DFT results

crystal; space group; system; method; remark; highest zone-center phonon [cm⁻¹]
tetragonal Pt3Ni2In; P4/mmm; -; r2SCAN; without LO-TO splitting; 219
PbMg2ZnSeTe3; Amm2; on the lattice of HgMg2ZnSeTe3; PBEsol; without LO-TO splitting; 290